Computed values

r²SCAN gives CaTaNbO6 in Cm (remark: doubtful) a hole eff. mass (directional harmonic avg.) of 1.494 m_e. r²SCAN+D3(BJ)-ATM gives Y3NbO7 in Cmcm (remark: without LO-TO splitting) a maximum zone-center phonon frequency (no LO-TO splitting) of 908 cm-1. PBEsol gives MgHgZnSe3 in Pmm2 a bulk modulus B_0 of 54 GPa. r²SCAN predicts that CaSrSb in I4/mmm (remark: without LO-TO splitting) has a maximum zone-center phonon frequency (no LO-TO splitting) of 180 cm-1.